Computed values

When a neutral Si vacancy in 3C-SiC in F-43m (54-atom cell, Si-rich) is calculated with revPBE (remark: doubtful: it includes the strain energy of another functional's geometry), the defect formation enthalpy ΔHf is 7.19 eV.
When a neutral Ta vacancy in TaWSe4 in P-6m2 (24-atom cell, from the pure elements) is calculated with rev-vdW-DF2, the defect formation enthalpy ΔHf is 3.72 eV.
We ran PBE+D3 on neutral interstitial H in InGa3Al2N6 in P3m1, no. 156 (vs. pure elements, 36 atoms/cell) (remark: doubtful: it includes the strain energy of another functional's geometry) and found that its defect formation enthalpy ΔHf is 1.23 eV.
We ran DFT (r2SCAN) on a neutral Te vacancy (site 1 of 2) in Zn6Te5Se in P31m (36-atom cell, from the pure elements) and found that its defect formation enthalpy ΔHf is 3.57 eV.
When a neutral native Ge interstitial in Zr2GeSiS2 in P-4m2, no. 115 (vs. pure elements, 24 atoms/cell) is calculated with PET-OMat-S (machine-learned potential), the defect formation enthalpy ΔHf is 5.93 eV.
We ran WC on a neutral Sb antisite on the Te site in SbTe2 in P-3m1, no. 164 (supercell of 27 atoms, under tellurium-rich conditions) (remark: doubtful: it includes the strain energy of another functional's geometry) and found that its defect formation enthalpy ΔHf is 0.38 eV.
We ran DFT (LDA) on a neutral O vacancy (site 5 of 6) in GaAlO3 in P1 (30-atom cell, from the pure elements) (remark: doubtful: it includes the strain energy of another functional's geometry) and found that its defect formation enthalpy ΔHf is 5.27 eV.
When a neutral La monovacancy in MgLaGa in P31m, no. 157 (vs. pure elements, 27 atoms/cell) is calculated with DFT-PBEsol, the defect formation enthalpy ΔHf is 2.97 eV.
We ran DFT-PBE on a neutral Ge monovacancy (site 6 of 7) in Sn2Ge7Si in Cm, no. 8 (vs. pure elements, 30 atoms/cell) (remark: doubtful) and found that its defect formation enthalpy ΔHf is 2.21 eV.
We ran DFT-PBE on a neutral Ge antisite on the Mg site (next to 3 Ge and 1 Si) in Mg4SiGe in R-3m, no. 166 (+1.6% biaxial strain in the (0001) plane (cubic {111}), 24-atom supercell, referenced to the pure elements) and found that its defect formation enthalpy ΔHf is 1.08 eV.
When a neutral Hf monovacancy in alpha-NaFeO2-type SrHfN2 (vs. pure elements, 28 atoms/cell) is calculated with PET-OMat-S (machine-learned potential), the defect formation enthalpy ΔHf is 10.75 eV.
When a neutral Bi antisite on the Te site in a sheet of Bi2Te2Se (biaxial strain ε∥ = -1%, cell size 35 atoms, pure-element references) is calculated with DFT-PBEsol, the defect formation enthalpy ΔHf is 1.31 eV.
We ran PET-OMat-S (machine-learned potential) on a neutral Sb antisite on the Al site in Al4AsSb3 in I-42m, no. 121 (vs. pure elements, 32 atoms/cell) and found that its defect formation enthalpy ΔHf is 1.57 eV.
We ran DFT (LDA) on neutral interstitial H in sellaite (MgF2) (supercell of 24 atoms, under fluorine-rich conditions) (remark: doubtful: it includes the strain energy of another functional's geometry) and found that its defect formation enthalpy ΔHf is 2.77 eV.
When a neutral Hf-on-Zr antisite in HfZr2CN2 in P-3m1 (24-atom cell, from the pure elements) is calculated with vdW-DF-C09 (remark: doubtful: it includes the strain energy of another functional's geometry), the defect formation enthalpy ΔHf is -0.01 eV.
We ran DFT-PBEsol on a neutral C monovacancy (next to 3 Mo and 1 Si) in MoSiC2 in P63mc, no. 186 (vs. pure elements, 32 atoms/cell) and found that its defect formation enthalpy ΔHf is 0.39 eV.
We ran SevenNet-0 (machine-learned potential) on neutral interstitial F in Ga5AlAs6 in P3m1, no. 156 (vs. pure elements, 36 atoms/cell) and found that its defect formation enthalpy ΔHf is -2.12 eV.
We ran DFT-PBE on a neutral H monovacancy in InHF2 in P4/mmm, no. 123 (vs. pure elements, 32 atoms/cell) and found that its defect formation enthalpy ΔHf is 0.42 eV.
When a neutral C monovacancy (site 5 of 5) in GeC in R3m, no. 160 (supercell of 30 atoms, under germanium-rich conditions) is calculated with DFT (LDA) (remark: doubtful: it includes the strain energy of another functional's geometry), the defect formation enthalpy ΔHf is 3.56 eV.
We ran DFT-PBE on a neutral Al vacancy in AgPdAl2 in Fm-3m (32-atom cell, from the pure elements) (remark: doubtful) and found that its defect formation enthalpy ΔHf is 0.46 eV.
We ran PET-OMat-S (machine-learned potential) on a neutral N monovacancy in gamma-Si3N4 in Fd-3m, no. 227 (supercell of 28 atoms, under silicon-rich conditions) and found that its defect formation enthalpy ΔHf is 2.31 eV.
We ran SevenNet-l3i5+D3(BJ) (machine-learned potential) on a neutral Lu monovacancy (next to 2 Ni) in Lu4NiCd in F-43m, no. 216 (vs. pure elements, 24 atoms/cell) and found that its defect formation enthalpy ΔHf is 2.06 eV.
We ran MACE-MPA-0 (machine-learned potential) on a neutral Nb antisite on the Li site in ferroelectric LiNbO3 in R3c, no. 161 (vs. pure elements, 40 atoms/cell) and found that its defect formation enthalpy ΔHf is 0.71 eV.
When a neutral In antisite on the As site (next to 3 Al and 1 In) in In3GaAlAs5 in Cm, no. 8 (vs. pure elements, 30 atoms/cell) is calculated with DFT (r2SCAN) (remark: doubtful), the defect formation enthalpy ΔHf is 2.97 eV.
We ran r2SCAN+D3(BJ) on a neutral S vacancy (next to 3 Ti) in TiMoS2Se2 in P3m1 (24-atom cell, from the pure elements) and found that its defect formation enthalpy ΔHf is 2.12 eV.
When a neutral C interstitial in C in Fmmm (24-atom cell, from the pure elements) is calculated with PET-OMat-S (machine-learned potential) (remark: doubtful: it includes the strain energy of another functional's geometry), the defect formation enthalpy ΔHf is 6.32 eV.
When a neutral Si antisite on the Ti site in LuTiSi in P4/nmm, no. 129 (vs. pure elements, 24 atoms/cell) is calculated with r2SCAN+D3(BJ) (remark: doubtful: it includes the strain energy of another functional's geometry), the defect formation enthalpy ΔHf is 0.17 eV.
When a neutral Sn vacancy (site 3 of 3) in CdSn5O6 in Pmm2 (24-atom cell, from the pure elements) is calculated with MACE-MPA-0 (machine-learned potential) (remark: doubtful: it includes the strain energy of another functional's geometry), the defect formation enthalpy ΔHf is 2.27 eV.
We ran DFT-PBEsol on a neutral Cu antisite on the Ag site in PdAgCu2 in P4/mmm, no. 123 (vs. pure elements, 32 atoms/cell) and found that its defect formation enthalpy ΔHf is -0.08 eV.
When a neutral Cs monovacancy in Cs2SnBrI5 in I4mm, no. 107 (vs. pure elements, 36 atoms/cell) is calculated with PET-OMat-S (machine-learned potential), the defect formation enthalpy ΔHf is 3.94 eV.
When a neutral Cu monovacancy in fluorite-type Al2Cu (supercell of 24 atoms, under aluminum-rich conditions) is calculated with SCAN (remark: doubtful: it includes the strain energy of another functional's geometry), the defect formation enthalpy ΔHf is 1.17 eV.
We ran PET-OMat-S+D3(BJ) (machine-learned potential) on a neutral Sb-on-Bi antisite in Al3GaSb3Bi in Pmm2 (32-atom cell, from the pure elements) and found that its defect formation enthalpy ΔHf is -0.52 eV.